First-principles data

r2SCAN+D3(BJ) predicts that HfSnPtSe6 (R3) (at 1.5 GPa) has a change in volume of -4.571 %.
DFT (r2SCAN) gives In2Te (R-3m) (at 2 GPa) a change in volume of -6.276 %.
DFT (r2SCAN) predicts that Ge3Sn6C (R3m) (at 6 GPa) has a change in volume of -8.427 %.
DFT (PBEsol) gives AgSbF6 (R-3) (at 3 GPa) a change in volume of -19.95 %.
DFT (r2SCAN) gives CaGeTe2 (R-3m) (at 3 GPa) a change in volume of -5.743 %.
HSE06+D3 gives Hf2ZrS3Se3 (P3m1) (at 0.5 GPa) a change in volume of -2.246 %.
DFT (r2SCAN) gives TaVSn2 (I4mm) (at 1 GPa) a change in volume of -0.879 %.
hybrid DFT (HSE06) gives In2Al5Sb4As3 (R3m) (at 1 GPa) a change in volume of -1.633 %.
hybrid DFT (HSE06) predicts that Ga3B4P7 (I-4m2) (at 1.5 GPa) has a change in volume of -1.150 %.
DFT (r2SCAN) gives La2Pd2GeAs (P-6m2) (at 4 GPa) a change in volume of -3.965 %.
DFT (r2SCAN) gives MgCd2WO6 (R3) (at 2.5 GPa) a change in volume of -1.762 %.
DFT (r2SCAN) predicts that AgAlS2 (P-4m2) (at 0.5 GPa) has a change in volume of -0.691 %.
DFT (r2SCAN) predicts that SiGe4C (P3m1) (at 4.5 GPa) has a change in volume of -4.415 %.
DFT (r2SCAN) gives SnGe4 (R3m) (at 3 GPa) a change in volume of -4.272 %.
DFT (r2SCAN) gives SrB2PtO6 (R-3) (at 8 GPa) a change in volume of -5.615 %.
DFT (r2SCAN) predicts that MgHfN2 (R-3m) (at 10 GPa) has a change in volume of -4.426 %.